DFT results

HgP2 (P-3m1), neutral missing Hg atom | r²SCAN+D4 with the RPA's correction | vacancy formation energy for the most electropositive element with RPA correction 0.45 eV